DFT results

Crystal & Case & Method & Remark & Result \\
\hline
O interstitial near the amorphous Al2O3/amorphous In3GaZn2O8 interface & a-Al2O3, 2.9 Å from interface 2, neighbours 2 Al + 1 In at q = +2, 2 Al + 1 Zn at q = -2 & HSE06 & one site in one model; includes a wider rearrangement of the stack; the defect moves or rebonds away from this site; not converged with the cell's size; its depth differs with its charge; this method missed its lab check & defect level (0/-2) above E_V of a-In3GaZn2O8 1.46 eV; CTL (0/-2) depth below the a-In3GaZn2O8 CBM 0.80 eV; defect level (0/-2) above E_V of a-Al2O3 1.93 eV; CTL (0/-2) depth below the a-Al2O3 CBM 3.50 eV \\
C on O's site near the interface of amorphous HfO2 on amorphous In3GaZn2O8 & 2.5 Å into the amorphous In3GaZn2O8 from interface 1 & r²SCAN & one site in one model; one charge is only metastable; includes a wider rearrangement of the stack; its depth differs with its charge; the same calculation in HSE06 missed its lab check & defect level (+4/+3) above E_V of a-In3GaZn2O8 2.44 eV; defect level (+2/+1) above E_V of a-In3GaZn2O8 2.63 eV \\